First-principles data

orthorhombic ordered W0.5Mo0.5Ge0.5Si1.5 [Amm2] by DFT-PBE -> longest distance from W to its first shell of neighbours 2.725 Å
monoclinic tantalum tungsten sulfide Ta2WS6 [Cm], biaxial ε∥ = +2.25%, (001) plane by PBE+D3(BJ) -> longest distance from W to its first shell of neighbours 2.436 Å, strain normal to the (001) plane -0.697 %
monoclinic Hf2WSiO8 [Pm], under an applied pressure of 4.5 GPa by DFT-r2SCAN -> longest distance from W to its first shell of neighbours 2.073 Å, change in volume -1.690 %
orthorhombic WP2, under uniaxial strain of -2.4% in the [100] direction by DFT (LDA) -> longest distance from W to its first shell of neighbours 2.465 Å, mean transverse strain 0.584 %
orthorhombic tantalum tungsten nitride TaWN2 [Pmm2], biaxial ε∥ = -0.75%, (001) plane by DFT-r2SCAN -> longest distance from W to its first shell of neighbours 2.200 Å, strain normal to the (001) plane 0.466 %
W3VS8 [Imm2] by PBE+D3(BJ) -> longest distance from W to its first shell of neighbours 2.407 Å
monoclinic tungsten platinum sulfide WPtS4 [P2/m], under an applied pressure of 1.5 GPa by r2SCAN+rVV10 -> longest distance from W to its first shell of neighbours 2.422 Å, change in volume -3.525 %
TiW2NbO8 [Pmmm], +2% uniaxial strain along [010] by DFT-r2SCAN -> longest distance from W to its first shell of neighbours 2.052 Å, mean transverse strain -0.428 %
orthorhombic tungsten molybdenum oxide W2MoO9 [Cmmm], under an applied pressure of 10 GPa by DFT-PBE -> longest distance from W to its first shell of neighbours 1.895 Å, change in volume -5.261 %
HfWO5 [Pm], +3% biaxial strain in the (100) plane by DFT-PBEsol -> longest distance from W to its first shell of neighbours 2.014 Å, strain normal to the (100) plane -1.762 %
monoclinic tungsten titanium vanadium oxide WTiV2O8 [P2/m], under uniaxial strain of -1.5% in the [001] direction by DFT-PBE -> longest distance from W to its first shell of neighbours 2.016 Å, mean transverse strain 0.560 %
NbWMo2Se8 [Pmm2] by PBE+D3(BJ) -> longest distance from W to its first shell of neighbours 2.538 Å